| compound | symmetry | functional | remark | calculated energy gap [eV] |
|---|---|---|---|---|
| CdCu₆In | P-6m2, no. 187 | PBEsol | - | 0.00 |
| C₈H₈OS₂ | P-1, no. 2 | HSE06+D3(BJ) | doubtful: the cell isn't fully relaxed | 2.81 |